Calculated properties

## Zr3O (P6322), Pd substituting for Zr, 1 in 18
r²SCAN results
lattice parameter along the a axis: 5.658 Å
lattice parameter c: 5.171 Å
⟨d⟩ from the doped site to its 2 NNs: 2.766 Å
change in average atomic volume: -0.499 %